Simulation summary

Task: estimate the r²SCAN result for Cl3 Ga1 Pb1 (No. 161).
Answer: maximum eigenvalue of the hole effective-mass tensor 4.43 m₀, valence-band DOS effective mass 4.49 m₀, splitting between the top two valence bands at the VBM 0.03 eV and minimum VB1–VB2 splitting over states near the VBM 0.00 eV

Q: What does r2SCAN+D4 give for PCl3 (R-3)?
A: The crystallographic density D$_{x}$ is 1.89 g/cm^3.

Task: estimate the r²SCAN result for Ge3 Sc2 Y3 (No. 8).
Answer: rms Fermi velocity 1.98 10⁵ m/s

Q: What does r2SCAN+rVV10, harmonic give for Cl2 In1 Tl1 (No. 225)?
A: The r2SCAN wavenumber of the lowest Γ-point optical phonon (negative when imaginary) is 25 1/cm, the highest optical phonon frequency at the Gamma point calculated with r2SCAN without LO/TO splitting is 140 1/cm, the softest cell-doubling zone-boundary phonon in r2SCAN (imaginary frequencies given as negative) is -21 1/cm, the r2SCAN most negative phonon frequency (0 if no imaginary modes) is -21 1/cm and the highest lattice vibrational frequency from the r2SCAN meta-GGA is 173 1/cm.

Task: estimate the r2SCAN+rVV10 result for Cl2 I1 Rb1 (No. 205).
Answer: maximum eigenvalue of the hole effective-mass tensor 3.98 m₀, splitting between the top two valence bands at the VBM 0.10 eV, minimum interband spacing to the next-higher band over near-edge electron states 0.00 eV, minimum VB1–VB2 splitting over states near the VBM 0.00 eV, energy separation between the CBM and the opposite-spin conduction band edge 0.00 eV and abs(E$_{v}$↑ − E$_{v}$↓) 0.00 eV

Q: What does r²SCAN give for CaZn2N2 (P-3m1) (remark: without LO-TO splitting)?
A: The top zone-centre optical mode is 462 1/cm.

Q: What does r2SCAN+rVV10 give for P2 Pt1 Si2 (No. 9)?
A: The crystallographic density D$_{x}$ is 6.11 g/cm^3 and the energy of cohesion is 5.08 eV/atom.

Task: estimate the HSE06 result for zircon-type TaBO$_{4}$.
Answer: theoretical E$_{gap}$ 5.3 eV

Task: estimate the GGA-PBEsol result for Cu1 F1 Ra1 Te1 (No. 129).
Answer: net magnetization 0.0 μB per atom

Task: estimate the r2SCAN+rVV10 result for As1 Zr1 (No. 225).
Answer: crystallographic density D$_{x}$ 6.84 g/cm^3, ΔE vs. competing phases 66 meV per atom, energy of cohesion 5.80 eV/atom and DOS(E$_{F}$) 0.50 per eV per atom

Task: estimate the r²SCAN result for Pt1 Rh1 (No. 123).
Answer: crystallographic density D$_{x}$ 17.07 g/cm^3, ΔE vs. competing phases 10 meV per atom, energy of cohesion 5.58 eV/atom and DOS(E$_{F}$) 1.69 per eV per atom

Task: estimate the PBEsol with the coupling to phonons result for Cd1 Cu1 Ra2 (No. 160).
Answer: linear specific heat coefficient 8.42 mJ/(mol K²)

Task: estimate the r2SCAN+rVV10 result for Br2 Ca1 (No. 162).
Answer: E$_{form}$ -2.3 eV/atom
Experiment gives Br2 Ca1 (Pnnm) a formation enthalpy of -161.3 kcal/mol.

Q: What does r2SCAN+rVV10 give for ThBiSb (P4/nmm)?
A: The average volume per atom is 31 A^3/atom.

Q: What does r2SCAN+rVV10 give for Ca3 I3 Sb1 (No. 221)?
A: The maximum eigenvalue of the hole effective-mass tensor is 0.48 m₀, the splitting between the top two valence bands at the VBM is 0.00 eV, the minimum interband spacing to the next-higher band over near-edge electron states is 0.00 eV, the minimum VB1–VB2 splitting over states near the VBM is 0.00 eV, the maximum electron or hole effective mass over all directions is 0.48 m₀ and the max(m*$_{DOS}$,e, m*$_{DOS}$,h) is 1.09 m₀.

Task: estimate the G₀W₀@r2SCAN, before the exciton result for Br5 Li1 Pb2 (No. 15).
Answer: one-shot GW bandgap before subtracting the exciton binding energy 4.53 eV